DFT results

formula, system, functional, remark, Em(O_i) along [-111] [eV], Em(O_i) along [1-12] [eV]
"diffusion of O along the W(110)–TiN(111) coincidence boundary, TiN being N-terminated", "matched at 14:13 surface cells, rotated by 0.8°, TiN strained by 0.8% and -2.2%", RPBE, the same calculation in r2SCAN missed its lab check; an idealized interface, 1.55, 1.55